Calculated properties

RPBE//rev-vdW-DF2 predicts that Si-terminated TaSi2(10-12) slab with adsorbed cyclo[CH(SiCl3)CHCHCHCH] (remark: the same calculation in rev-vdW-DF2 missed its lab check) has a surface binding energy of the adsorbate, Eb (negative if bound) of 0.07 eV and an energy of formation from HCl(g), SiH4(g), CH4(g) and H2(g) of 4.58 eV.
rev-vdW-DF2//r2SCAN+rVV10 gives AlMe2Cl adsorbed on α-cristobalite SiO2(101) with 4.9 Si-H per nm² (coverage 0.61 per nm², intact) (remark: not checked against measurements; counts from the monomer, though the vapour can be largely dimers) an adsorption energy, negative when adsorption is favourable of -0.57 eV.
r2SCAN+rVV10 predicts that F adsorbed on Si(111):H, one H per top Si atom (coverage 0.87 per nm²) (remark: not checked against measurements; a bond of the surface opens) has an adsorption energy, negative when adsorption is favourable of -3.34 eV and an adsorption energy relative to ½ F2 of -2.48 eV.
r2SCAN+rVV10//rev-vdW-DF2 gives CH3 on Ir(111) with 7.8 preadsorbed CH per nm² (1.03 nm² cell) (remark: the same calculation in rev-vdW-DF2 missed its lab check on clean surfaces) a surface binding energy of the adsorbate, Eb (negative if bound) of -1.94 eV and a change in adsorption energy relative to the clean surface (positive = weaker binding) of 0.22 eV.
r2SCAN+rVV10 gives Hf(NEtMe)4 adsorbed on Mo(110), with half a layer of O in threefold hollows (2×1) (coverage 0.55 per nm², intact) (remark: not checked against measurements; at best metastable, as a reacted form is lower in r2SCAN+rVV10) an adsorption energy, negative when adsorption is favourable of -2.36 eV.
rev-vdW-DF2 predicts that dicobalt hexacarbonyl tert-butylacetylene adsorbed on bare Ru(0001) (coverage 0.63 per nm², intact) (remark: the same calculation in r2SCAN+rVV10 missed its lab check; partly dissociated, with a bond stretched by over 18%) has an adsorption energy, negative when adsorption is favourable of -6.53 eV.
ωB97M-V//r2SCAN+rVV10 predicts that octafluorocyclobutane adsorbed on bare α-Al2O3(0001) (coverage 0.73 per nm², intact) (remark: not checked against measurements) has an adsorption energy, negative when adsorption is favourable of -0.67 eV.
r2SCAN+rVV10 predicts that aminated m-HfO2(001) (3.8 bridging NH2, 3.8 bridging OH per nm²) with adsorbed TiCl4 (coverage 0.95 per nm², intact) (remark: not checked against measurements; the surface is metastable, as it has a lower form) has an adsorption energy, negative when adsorption is favourable of -1.92 eV.
RPBE-D3//r2SCAN+rVV10 gives ZnEt2 adsorbed on β-Si3N4(0001) with 6.0 F and 6.0 NH per nm² (coverage 0.67 per nm², intact) (remark: not checked against measurements) an adsorption energy, negative when adsorption is favourable of -0.51 eV.
ωB97M-V//r2SCAN+rVV10 gives SiMe3(NMe2) adsorbed on fluorinated bixbyite Y2O3(111), with 3.1 bridging F per nm² (coverage 0.52 per nm², intact) (remark: not checked against measurements) an adsorption energy, negative when adsorption is favourable of -1.28 eV.
optB88-vdW//rev-vdW-DF2 predicts that TiCpCl3 adsorbed on Si-terminated C54-TiSi2(111) (remark: the same calculation in rev-vdW-DF2 missed its lab check) has a surface binding energy of the adsorbate, Eb (negative if bound) of -0.72 eV and a formation energy (reference phases: Ti(s), CH4(g), HCl(g), H2(g)) of 0.18 eV.
RPBE//rev-vdW-DF2 gives BH2N(C(CH3)(NCH3))(CH3)* on Rh(111) (remark: the same calculation in rev-vdW-DF2 missed its lab check) a surface binding energy of the adsorbate, Eb (negative if bound) of -0.95 eV and an energy of formation from BH3(g), NH3(g), CH4(g) and H2(g) of 3.10 eV.
rev-vdW-DF2//r2SCAN+rVV10 predicts that Ti(OMe)4 adsorbed on bare Ge(100), with buckled dimers (p(2×2)) (coverage 0.78 per nm², intact) (remark: the same calculation in r2SCAN+rVV10 missed its lab check; counts from the monomer, though the vapour can be largely dimers) has an adsorption energy, negative when adsorption is favourable of -1.09 eV.
rev-vdW-DF2 gives CH3CH2CH2CH3 adsorbed on Ni/Si-terminated NiSi(010) (axes b < a < c) (remark: this method missed its lab check) a surface binding energy of the adsorbate, Eb (negative if bound) of -0.40 eV and a formation energy w.r.t. CH4(g) + H2(g) of 1.56 eV.
rev-vdW-DF2//r2SCAN+rVV10 gives MoO2Cl2/fluorinated β-Ga2O3(010) (F_t 2.9 nm⁻², F_br 8.7 nm⁻²) (coverage 0.73 per nm², intact) (remark: not checked against measurements; the surface is metastable, as it has a lower form) an adsorption energy, negative when adsorption is favourable of -1.29 eV.
r2SCAN+rVV10 predicts that adsorbed H2O on clean GaSb(110) (coverage 0.63 per nm², intact) (remark: this method missed its lab check) has an adsorption energy, negative when adsorption is favourable of -0.83 eV.